orthorhombic TaNb₃Se₁₆I₂ (I222) was studied in MACE-MPA-0 (machine-learned potential), where its heat of formation equals -0.59 eV per atom.
orthorhombic PNbO₄ (Pna2₁) was studied in GGA-PBEsol, where its heat of formation equals -2.21 eV per atom.
Mn3Al (Fm-3m) was studied in MACE-MPA-0 (machine-learned potential) (remark: not the ground state), where its heat of formation equals -0.13 eV per atom.
orthorhombic PbGePBr (Pmn2₁) was studied in DFT-LDA (remark: doubtful: it includes the strain energy of another functional's geometry), where its heat of formation equals -0.42 eV per atom.
orthorhombic TaV₂Mn₃Sn₂ (Amm2) was studied in GGA-PBEsol, where its heat of formation equals 0.03 eV per atom.
Within PBE+D3(BJ), monoclinic TiSn₂S₆ (C2/m) is found to have a heat of formation of -0.76 eV per atom.
Within GGA-PBEsol, tetragonal LuNi₂B₂C (I4/mmm) (remark: doubtful: it includes the strain energy of another functional's geometry) is found to have a heat of formation of -0.55 eV per atom.
Within PBE+D3(BJ), a two-dimensional structure of monoclinic HfSnS₂Te₂ (Pm) (1 layer) is found to have a heat of formation of -0.65 eV per atom.
rhombohedral Li₂ZrRh₄Bi (R3̄m) was studied in LAK, where its heat of formation equals -0.46 eV per atom.
TaW2N3 (P-62m) was studied in PET-OMat-S (machine-learned potential), where its heat of formation equals -0.56 eV per atom.
Within GGA-PBEsol, rhombohedral CoNiSi₄ (R3̄m) (remark: doubtful: it includes the strain energy of another functional's geometry) is found to have a heat of formation of -0.54 eV per atom.
Within DFT-LDA, ilmenite-type ZnSnO3 (R-3) (remark: doubtful: it includes the strain energy of another functional's geometry) is found to have a heat of formation of -1.83 eV per atom.
tetragonal RhCuAl₂ (P4/mmm) was studied in GGA-PBEsol, where its heat of formation equals -0.64 eV per atom.
In3GaN3As (Pm) was studied in r²SCAN, where its heat of formation equals -0.04 eV per atom.
Within GGA-PBEsol, SnPbZr6O8F12 (F-43m) is found to have a heat of formation of -3.40 eV per atom.
beta-quartz GeO2 (P6222) was studied in WC (remark: doubtful: it includes the strain energy of another functional's geometry), where its heat of formation equals -1.54 eV per atom. In experiments on GeO2 (phase not stated), the formation enthalpy is -536.8 kJ/mol (298 K).